DFT results

Within HSE06 ΔSCF on r2SCAN+rVV10 geometries, an N atom (in F4H2NW; bonded to 2 H and W) of the adsorbed product of the step O-WF5* + NH3 → O-WF4(NH2)* + HF (earlier: WF6 binds at O-H and loses F as HF) on α-cristobalite SiO₂(101) slab with single (Q3) silanols at a coverage of 4.9 nm⁻² (areal coverage of 0.61 per square nanometer) (remark: not checked against measurements; the product may have lower forms) is found to have a N 1s CLS relative to N coordinated to 3 H in an isolated NH₃ molecule of -0.70 eV.
the gas-phase dissociative electron attachment e⁻ + Si(O)HMe → SiHMe + O⁻ was studied in B2GP-PLYP-D3(BJ)//ωB97X-D3(BJ) (remark: not checked against measurements), where its thermochemical threshold at 0 K equals 5.12 eV.
Within DFT-r2SCAN, an O atom (bonded to 1 In and 3 Zn; 3.02 Å from the defect) at an O vacancy (charge +2; the missing O was bonded to 1 In and 3 Zn; nearest metals Zn at 2.0 Å, Zn at 2.2 Å, In at 2.4 Å, Zn at 2.7 Å and Zn at 3.3 Å) in a-In-Zn-O (cation ratio In:Zn = 1:2) (remark: not checked against measurements; a learned potential made the glass; includes a lasting rearrangement of the glass; without the cell's charged background, about 0.2 eV higher per unit of positive charge; with the core hole its sign may differ) is found to have an O 1s XPS binding energy shift (initial-state approximation) referenced to the mean of all O sites in the defect-free film of 0.16 eV and an initial-state O 1s core-level binding energy shift relative to the same atom in the defect-free structure of 0.17 eV.
the gas-phase reaction CHCF → CHC + F was studied in a collision-limit estimate on r2SCAN-D4//PBE0-D3(BJ) with Lindemann falloff (remark: not checked against measurements), where its upper bound on the rate constant as log10(k/s⁻¹), 300 °C, 100 Pa N₂ equals -35.2.
Within PBEsol + Landauer transport, the bcc Mo(001) / Ni-terminated CsCl-type NiAl(001) junction (stacking from bottom to top, 4:5 coincidence cell, strain ≤ 0.8%, close-packed rows rotated by 27° from one crystal to the next) (remark: the same calculation in r2SCAN missed its lab check on sharp joins of pure metals; an idealized interface) is found to have a Sharvin-corrected specific resistance of 2.10 fΩ m², an average electron reflection coefficient, incident from the bottom Mo of 73.5 %, a R̄ (incident from the upper NiAl) of 66.8 % and a specific Landauer conductance (per unit area) of 0.3340 ×10¹⁵ S/m².
C on Si's site next to P on Si's site in beta-Si3N4 (P63/m) (charge 0, C1 symmetry, local vibrational mode: the 4th highest of 4, in a phonon gap) was studied in DFT-r2SCAN (remark: its lab check passed, but had no case like this; may lie within the host's longitudinal optical band), where its mode frequency (harmonic) equals 778 cm^-1.
An In atom (bonded to 6 O at 2.10 to 2.44 Å) in amorphous InGaZnO_x (In/Ga/Zn molar ratio 2/1/3) (quenched structure 1, no defects) was studied in LAK on r2SCAN geometries (remark: such values missed their lab check, which had only other elements; a learned potential made the glass), where its QCC C_Q for In-115 equals 356 MHz.
An O atom (bonded to 2 Ga and 1 Zn; 2.68 Å from the defect) at an O vacancy holding one H (charge +1; as H on metal; the missing O was bonded to 1 In, 1 Ga and 2 Zn; nearest metals Ga at 1.7 Å, Zn at 2.1 Å, Zn at 2.3 Å, In at 2.8 Å and Ga at 3.5 Å) in amorphous In-Ga-Zn oxide (In:Ga:Zn = 1:3:2) was studied in DFT-r2SCAN (remark: not checked against measurements; a learned potential made the glass; without the cell's charged background, about 0.2 eV higher per unit of positive charge; with the core hole its sign may differ), where its O 1s XPS binding energy shift (initial-state approximation) referenced to the mean of all O sites in the defect-free film equals 0.35 eV and its initial-state O 1s core-level binding energy shift relative to the same atom in the defect-free structure equals 0.11 eV.
Within DFT-PBEsol, Mg at the Σ13 (431) symmetric tilt grain boundary about [1̄11] in bcc Mo (area per solute atom of 1.01 nm²) (remark: the same calculation in r2SCAN missed its lab check) is found to have a min E_seg vs. substitutional solute in bulk Mo (E_seg < 0: segregation favored) of -0.42 eV.
A pair made of a Sn atom occupying a Zn lattice site and a Zn monovacancy (SnZn–VZn) in zinc oxide (net charge 0 e) was studied in DFT-r2SCAN (remark: such values missed their lab check), where its initial-state O 1s core-level binding energy shift relative to the pristine crystal for an atom 1.5 Å from the defect center equals 0.09 eV, its initial-state O 1s core-level binding energy shift relative to the pristine crystal for an atom 1.6 Å from the defect center equals 0.06 eV, its initial-state O 1s core-level binding-energy shift relative to the perfect crystal, averaged over 2 atoms 2.7 Å from the defect center equals 0.82 eV, its initial-state O 1s core-level binding-energy shift relative to the perfect crystal, averaged over 2 atoms 3.1 Å from the defect center equals -1.23 eV, its initial-state O 1s core-level binding energy shift relative to the pristine crystal for an atom 3.4 Å from the defect center equals 0.50 eV and its initial-state O 1s core-level binding energy shift relative to the pristine crystal for an atom 4.3 Å from the defect center equals -0.05 eV.
aqueous germanium–germanium bond oxidation in the GeH₂(OH)–GeH₃ cluster model of Ge with HO₂⁻ as the oxidant (oxidation in a single elementary step, 1 molar etchant, 3 more waters included explicitly) was studied in ωB97M-V/SMD//B3LYP-D4 (remark: this method missed its lab check; ωB97M-V's barriers for Ge and SiGe are far above those from measured etch rates), where its activation free energy at 25 °C (largest rise from the reactants or any earlier minimum) equals 86.0 kJ mol⁻¹, its log10 k (Eyring, per bond, k in s⁻¹, 25 °C, 1 M etchant) equals -2.3 and its base-10 logarithm of the second-order rate constant per bond in L/(mol·s) from the Eyring equation at 25 °C and infinite dilution equals -2.3.
CH3C(C)(CH3)NH2 adsorbed on Ru(0001) was studied in rev-vdW-DF2, where its shortest C–Ru bond length between adsorbate and surface equals 1.99 Å, its shortest N–Ru bond length between adsorbate and surface equals 2.20 Å, its longest C–C bond in the adsorbed species equals 1.53 Å and its C–N bond length in the adsorbate equals 1.51 Å.
Within LC-ωPBE-D3(BJ)/SMD//B3LYP-D4, the reaction in water of the NH₂O⁻ anion with the silicon nitride model compound SiF₃-N(SiH₃)₂ to break the Si–N bond (associative attack at 1 molar etchant, with 3 more water molecules included explicitly) (remark: this method missed its lab check; no saddle was found, so a constrained structure stands in for it; in ωB97M-V/SMD it lies below a neighboring minimum, so is no barrier from that side) is found to have a free energy of the Si–N bond-forming transition state TS1 relative to the isolated reactants at 25 °C of 33.7 kJ mol⁻¹.
A Mg substitutional (MgSi) in silicon (charge -1, spin 1/2, about C3v symmetry, nucleus: Si with 4 Si at 2.35 to 2.36 Å, 3.65 Å from the atom with the most spin, mean of 3 alike) was studied in PBEsol on HSE06 geometries, where its ∫(ρ↑ − ρ↓) dV over the atom's Voronoi cell equals 0.032 electrons.
the CH₃NC(CH₃)NCH₂ adsorbate on a Sc/Si-terminated ScSi(010) slab (bulk axes c < a < b) was studied in RPBE//rev-vdW-DF2 (remark: the same calculation in rev-vdW-DF2 missed its lab check on binding energies; the program warned about an electronic state), where its ΔG of adsorption at 200 °C and a pressure of 10 Pa, harmonic adsorbate model equals -0.75 eV, its ΔG of adsorption at 300 °C and a pressure of 10 Pa, harmonic adsorbate model equals -0.46 eV and its ΔG of adsorption at 400 °C and a pressure of 10 Pa, harmonic adsorbate model equals -0.16 eV.
Li-Si co-doped wurtzite AlN with 4.17% Li and 8.33% Si on the cation sites (zero pressure, one Al₄₂Si₄Li₂N₄₈ SQS, single-domain state) was studied in DFT (LDA) (remark: not checked against measurements), where its e33 equals 1.63 C/m2, its e31 equals -0.64 C/m2, its e15 equals -0.35 C/m2 and its clamped-film piezoelectric coefficient e31,f equals -1.13 C/m2.